r2SCAN+U run on double perovskite Ba2MnWO6 [Fm-3m] finished: average volume per atom = 13.9 Å³ per atom
HSE06+D3 run on CdBaPF [P4/nmm] finished: average volume per atom = 21.4 Å³ per atom
DFT-r2SCAN run on TbNi2Ge2 [I4/mmm] finished: modulus of rigidity (G) = 55 GPa, elastic modulus (E) = 145 GPa
r2SCAN+rVV10 run on NiSc3Si3 [C2/m] finished: γ (most stable face and termination) = 1.45 J/m2, WF of the most easily formed facet in its most stable termination = 3.10 eV
DFT-r2SCAN run on YInB2O6 [R-3] finished: r2SCAN electronic dielectric constant = 3.30
DFT-r2SCAN run on Ni9O10 (10-3) [P-1] finished: E_ads of COOH (r2SCAN) = -0.58 eV, E_ads of HCOO (r2SCAN) = -1.18 eV, E_ads(COOH) − E_ads(HCOO) (r2SCAN) = 0.6 eV
DFT-r2SCAN run on Ni3CoSi4 [P21/m], N at an interstitial site finished: binding energy E_b of one inserted N atom = -1.66 eV, relaxation volume of one N interstitial = 8.5 Å³, change in total cell magnetisation on addition of one nitrogen atom = 0.00 μ_B
DFT-r2SCAN run on Cr3Si (221) [Pm-3n] finished: E_surf = 2.49 J/m2
DFT-r2SCAN run on Nb5Ba6S17 [P1] finished: total magnetic moment per atom = 0.00 μ_B/atom
r2SCAN+rVV10 run on CuIrGd [Imma] (remark: the magnetic order is undecided) finished: total magnetic moment per atom = 2.38 μ_B/atom
r2SCAN+rVV10 run on Al4Sr (001) [I4/mmm] finished: E_surf = 1.21 J/m2
DFT-r2SCAN run on ReZnSr2O6 [I4/m] finished: maximum local magnetic moment = 0.44 μ_B, saturation magnetisation μ_0M_s = 0.09 T, absolute DOS spin polarization at E_F = 100 %, min(E_non-FM) − E_FM = 4 meV per magnetic atom